Computed values

Q: What does optB88-vdW on rev-vdW-DF2 geometries give for an ordered monolayer of the carboxylic acid C19H38O2 (R-COOH → RCOO* + H*, R = octadecyl, H* on a surface anion) on bare (10-10) surface of AlN (coverage 3.24 molecules nm⁻², 1 per surface cell) (remark: not checked against measurements)?
A: The reaction energy per molecule (from the uncoated surface and the gas, negative if favourable) is -6.63 eV.

Task: estimate the optB88-vdW on rev-vdW-DF2 geometries result for an ordered monolayer of the sulfonic acid C4H10O3S (R-SO3H → RSO3* + H*, R = butyl, H* on a surface anion) on clean monoclinic ZrO₂(-111) (remark: this kind of calculation missed its lab check).
Answer: packing density with the lowest energy per molecule (out of 2.25 and 4.51) 2.25 molecules/nm²

Q: What does HSE06 ΔSCF on r²SCAN+rVV10 geometries give for an O atom (bonded to C, and to 2 In of the surface) of intact adsorbed HCOOH on C-type (bixbyite) In₂O₃(111) without adsorbates (at a coverage of 0.56/nm²) (remark: at best metastable, as a reacted form is lower; a bond of the surface opens)?
A: The core-level O 1s binding energy (from the vacuum level of the adsorbate-free surface, calibrated to one measured line) is 535.75 eV and the core-level O 1s binding-energy shift (relative to the substrate's own line) is 0.85 eV.

Q: What does rev-vdW-DF2 give for the reaction Hf(CH3O)(MeCp)2* → Hf(MeCp)2* + CH3O* on Si-terminated HfSi(210) (axes b < c < a)?
A: The Hf-O distance in the transition state (breaking bond) is 3.71 Å, the magnitude of the transition state's imaginary frequency (rigid slab) is 11 cm-1, the net Bader charge on the adsorbate in the transition state is -0.24 e and the zero-point correction to the forward barrier is -0.08 eV.

Task: estimate the r²SCAN on HSE06 geometries result for the (N_O–Ge_La) defect complex in hexagonal lanthanum oxide (charge +1, spin 1/2, on the O site with 4 La at a mean 2.39 Å, about C1 symmetry, nucleus: La with 7 O at 2.40 to 2.75 Å, 4.98 Å from the atom with the most spin) (remark: this charge is never the stable one).
Answer: net spin on the atom (in its Voronoi cell) 0.006 electrons

Q: What does r²SCAN give for the bound C–vacancy pair, with the vacancy on the N site, in Ta₄N₅ (I4/m, #87) (lowest-energy N site, C coordinated to 5 Ta)?
A: The shortest C-Ta distance is 2.08 Å and the distance of C from the nearest ideal N site (a vacated one) is 0.08 Å.

Task: estimate the HSE result for V_O in TiN(001)/a-SiO₂/TiN(001) with 1.7 additional O/nm² (in the a-SiO₂ dielectric, 6.2 Å from the terminating plane of the electrode at interface 2, first shell of 2 Si, density per area 8.6×10¹³ cm⁻²) (remark: one site in one model; not checked against measurements).
Answer: formation energy at the electrode's Fermi level (against O2 molecules) 5.55 eV, scavenging energy to move this site's O into the electrode (negative if favourable) (on an inner site of the electrode's N, which is pushed towards the interface or into it) 3.98 eV, scavenging energy to move this site's O into the electrode (negative if favourable) (in a vacancy of N that the electrode already has) 1.41 eV and energy to move this site's O to the nearer interface (negative if favourable) 1.31 eV

Q: What does rev-vdW-DF2//r²SCAN+rVV10 give for the etch step (*N)2(*NH)SiF + HF(g) → (*N)2SiF2···*NH2 (HF adding across the Si-N back bond (to *NH); biaxially strained by -4%) on β-Si₃N₄(0001) with a mixed termination of 6.0 NH₂ nm⁻² and 6.0 NH nm⁻² (cell area 1.38 nm²) (remark: r2SCAN+rVV10 missed its lab check on barriers; a lower path may exist)?
A: The activation barrier (from the adsorbed state) is 1.68 eV.